Calculated properties

- MgPSe3 in R-3: DFT (LDA) enthalpy of formation -0.62 eV per atom
- Ga3Se3S in R-3m: DFT (LDA) (remark: doubtful: it includes the strain energy of another functional's geometry) enthalpy of formation -0.48 eV per atom
- Bi2RuLiO6 in R3: SevenNet-l3i5 (machine-learned potential) (remark: not the ground state) enthalpy of formation -1.24 eV per atom
- Al8Cu2Ni3Rh3 in P4/mmm: DFT-HSE06 enthalpy of formation -0.81 eV per atom